Computed values

| Formula | Case | Functional | Remark | Nuclear quadrupole coupling constant C_Q of ⁷¹Ga [MHz] |
|---|---|---|---|---|
| low-density amorphous InGaZnO4 (4.75 g/cm³) | Ga atom (bonded to 4 O; 2.59 Å from the defect) at interstitial H (charge +1; as a hydroxyl; nearest metals Ga at 2.4 Å, Ga at 2.6 Å, Zn at 2.7 Å, Zn at 2.9 Å and In at 3.2 Å) | HSE06 on r2SCAN geometries | such values missed their lab check; a learned potential made the glass | 15.5 |